First-principles data

GGA-PBEsol run on rhombohedral Ba2LaRuO6 in R-3, #148, point defect Ge_Ru, substituted fraction x = 1/4 (remark: not the ground state) finished: net spin magnetisation per cell = 8 μ_B, largest on-site spin moment = 1.454 μ_B